First-principles data

Rh on W's site in free-standing monolayer 2H-WSe2 by dielectric-dependent range-separated hybrid r²SCAN -> stable charge state at midgap Fermi level 0.00 e, largest stable q (signed) 1 e, most negative thermodynamically stable charge -1 e
wurtzite GaN, interstitial O atom, q = -2 by DFT (r2SCAN) -> minimum principal value of the onsite force-constant tensor Φ_ii of the oxygen atom 14.2 eV/Å², on-site force constant of O along the intermediate principal axis 22.3 eV/Å², largest eigenvalue of the on-site force-constant matrix of O 22.3 eV/Å²
the reaction CHCHCHCHCH* + O* → CHCHCHCHC* + OH* on Ru(10-11) by RPBE//rev-vdW-DF2 -> ΔE‡ from the separately adsorbed reactants 1.26 eV
HfZrO4 (Cmmm), Y on Zr's site by hybrid DFT (HSE06) (remark: a lower state may be missing; the host's gap may be too narrow; not checked against measurements) -> E(+1/-1) - E_VBM 0.33 eV, E_CBM - E(+1/-1) 4.99 eV